Formula  Case  Functional  Remark  Initial-state O 1s core-level shift (CLS) from the mean O binding energy in the defect-free film [eV]  Initial-state O 1s core-level binding energy shift relative to the same atom in the defect-free structure [eV]
amorphous InGaZnO4 of low density (5.24 g/cm³)  O atom (bonded to 2 In, 1 Ga and 1 Zn; 3.44 Å from the defect) at interstitial H (charge -1; as H on metal; nearest metals Zn at 1.8 Å, In at 1.9 Å, In at 2.8 Å, Ga at 2.8 Å and In at 3.1 Å)  r2SCAN  not checked against measurements; a learned potential made the glass; usually not the lowest form at this charge; without the cell's charged background, about 0.2 eV higher per unit of positive charge; with the core hole its sign may differ  -0.17  0.04